Calculated properties

Task: estimate the one-shot HSE06 on r2SCAN+rVV10 orbitals and geometries result for a free-standing (001) film of 6 cation layers cut from polar orthorhombic (Pca21) ZrO2 (polar axis c, with 1 H2O taken up on each face and 1 × (H⁺ taken off on the positive face and H⁺ added on the negative face) per 27 Å² cell) (remark: not checked against measurements).
Answer: E_surf (mean of both faces, relative to the crystal and free H2O at 0 K) 0.68 J m⁻², excess energy over the bulk monoclinic (P21/c) polymorph and free H₂O molecules at 0 K 251.8 meV per cation and bulk energy difference ΔE, parent phase minus monoclinic (P21/c) phase 62.4 meV per cation

Q: What does one-shot HSE06 on r2SCAN+rVV10 orbitals and geometries give for a vacuum-separated Hf₀.₅Zr₀.₅O₂ (010) slab containing 5 cation planes and constructed from the nonpolar orthorhombic structure (space group Pbcn) (indices in the a, b, c = 4.9, 5.7, 5.2 Å setting, Hf/Zr alternating plane by plane, adsorbate-free) (remark: not checked against measurements)?
A: The E_surf (mean of both faces) is 1.30 J m⁻², the total energy relative to the bulk m-phase (P21/c) is 501.2 meV per cation and the bulk energy difference ΔE, parent phase minus monoclinic (P21/c) phase is 82.2 meV per cation.